Calculated properties

## α-cristobalite SiO2(101) with 4.9 single silanols per nm², Si atom (in C5H14OSbSiTe; bonded to 3 C and Te) of the adsorbed product of the step O-Sb(OEt)2* + Te(SiMe3)2 → O-Sb(OEt)(Te(SiMe3))* + SiMe3(OEt) (earlier: Sb(OEt)3 binds at O-H and loses OEt as EtOH), coverage 0.61 per nm²
r2SCAN ΔSCF on r2SCAN+rVV10 geometries results
remark: not checked against measurements; the product may have lower forms
initial-state part of the Si 2p3/2 shift (relative to Si bonded to 3 C and Te in gaseous Te(SiMe3)2): 0.60 eV